Simulation summary

DFT (r2SCAN) predicts that Zr3Cu3O (Fd-3m) has a bulk modulus B0 of 155 GPa.
DFT (r2SCAN) gives half-Heusler yttrium platinum bismuthide an average volume per atom of 25.1 Å3/atom.
DFT (r2SCAN) predicts that a (010) slab of Co3Ga2Ge (Cmmm) has a surface energy per unit area of 1.42 J m-2.
r2SCAN+rVV10 gives a (001) slab of Bi3O2S3 (I4/mmm) a surface energy per unit area of 0.30 J m-2.